DFT results

ScReRu2Si4 in P-1
functional: r2SCAN meta-GGA
bulk elastic modulus: 202 GPa

Ti14Nb5O4N17 in P-1, (-232) face
functional: r2SCAN meta-GGA
γ_surf: 1.4 J/m²

HfNb4Si2Sb in I4/mcm
functional: r2SCAN meta-GGA
calculated density: 8.64 g/cm3
E_compound − E_competing phases: 23 meV/atom
cohesive energy (E_coh): 6.14 eV atom⁻¹
density of states at the Fermi energy: 0.44 per eV per atom

Hf4Fe4Sn3Sb in P-43m
functional: r2SCAN meta-GGA
ΔEf: -0.2 eV atom⁻¹

NiIrGe2 in P2_1/m, (011) face, sites: 2
functional: RPA, on RPBE's structures
RPA adsorption energy of H: -0.30 eV

MgAl3SnN5 in I-4
functional: HSE06 hybrid DFT
calculated smallest valence-to-conduction band separation at the same k-point: 2.60 eV

VO2F·H2O in Pc
functional: the RPA on parting layers (on PBEsol's orbitals, with r²SCAN+rVV10's spacing and relaxation)
ACFDT-RPA exfoliation energy E_exf: 33.3 meV Å⁻²

AcWN3 in P4mm, (210) face
functional: r2SCAN meta-GGA
IP: 4.4 eV